Calculated properties

Within the RPA on the rivals' mixture (on r²SCAN's orbitals), ilmenite-type ZnGeO3 in R-3 is found to have a RPA energy relative to competing phases of 10 meV/atom.
The (100) surface of rock-salt HfC in Fm-3m was studied in r²SCAN+rVV10, where its vacuum work function equals 4.2 eV. As measured, it has a work function of 3.26 eV (single crystal, (100) face, cold field emission tip, from FN slope and energy distribution, field emission FN plot).
Within r²SCAN+rVV10, a (110) slab of kesterite Ag2ZnGeSe4 (remark: perhaps lowered by a distortion) is found to have a γ_surf of 0.6 J/m2.
Ba24Zr5RuO36 in P-3 was studied in DFT (r2SCAN) (remark: the magnetic order is undecided), where its magnetization M equals 0.0 μB per atom.
SrCuSb in P6_3/mmc was studied in DFT (r2SCAN), where its hydrogen adsorption energy calculated with the r²SCAN functional equals -0.967 eV.
Within r²SCAN+D4, Sb3Te2 in C2/m is found to have a V/N of 33 Å3/atom.
Ba4RuO6 in R-3c was studied in DFT (r2SCAN), where its K0 equals 88 GPa.
Ba8CdZn15O24 in Fmm2 was studied in r²SCANh, where its calculated band gap Eg equals 2.8 eV.
Sc5Al in Cmcm was studied in DFT (r2SCAN), where its K0 equals 63 GPa.
A (0001) slab of BaIr in R-3m was studied in r²SCAN+rVV10, where its vacuum work function equals 2.6 eV.
W2Si in I4/mcm (slab: large) was studied in DFT (r2SCAN), where its hydrogen adsorption energy calculated with the r²SCAN functional equals -0.96 eV.
Sc6Mg2C in Fm-3m was studied in DFT (PBEsol), where its V/N equals 21 Å3/atom.
Within DFT (r2SCAN), Nowotny phase Nb5Si3N is found to have a volumetric mass density of 7.14 g/cc, an energy of cohesion of 6.52 eV/atom and a DOS(EF) of 0.35 per eV per atom.
Al5O7(OH) in P63mc was studied in hybrid DFT (HSE06), where its V/N equals 8 Å3/atom.
double perovskite La2MgGeO6 was studied in HSE06 with spin-orbit coupling where it matters, at 300 K, where its electron density-of-states effective mass (HSE06) equals 1.59 mₑ.
A (100) slab of ZrTa3C4 in I4/mmm was studied in BEEF-vdW, on RPBE's structures, where its ΔE_CO* (BEEF-vdW) equals -0.76 eV.
Within DFT (r2SCAN), Heusler YAg2In is found to have a calculated band gap Eg of 0.0 eV.
YNiSi3 in Cmmm was studied in r²SCAN with the RPA's correction, where its average vacancy-set energy with RPA correction equals 2.19 eV.
Sc14Zr21N28S in R-3 (NM calculation) was studied in DFT (r2SCAN), where its volumetric mass density equals 5.86 g/cc, its energy of cohesion equals 6.74 eV/atom and its DOS(EF) equals 0.39 per eV per atom.
Within the study of doping limits (r²SCAN, against HSE06's band edges), MgGa2SiN4 in I-42m is found to have an n-type doping limit below the conduction band minimum of 0.395 eV and a p-type Fermi level limit above Ev of 1.71 eV.
Within r²SCAN+rVV10, ZnZrN2 in I41/amd is found to have an E_f of -1.1 eV/atom.
Cu on Zn's site in CdZn4Te4Se in Imm2 was studied in the study of a defect (r²SCAN+rVV10, against HSE06's band edges, with one trapped carrier's self-interaction removed), where its mid-gap defect formation energy in the most favourable chemical-potential limit equals -0.03 eV and its defect formation energy E_f (most stable site, EF at mid-gap, growth conditions favoring the defect) equals -0.03 eV.
YIrSi in P213 was studied in DFT (r2SCAN), where its magnetization M equals 0.0 μB per atom.
Sb3Te2S in P-3m1 was studied in HSE06+D3, where its volumetric mass density equals 6.52 g/cc and its decomposition energy ΔEd (compound minus competing phases) equals 14 meV/atom.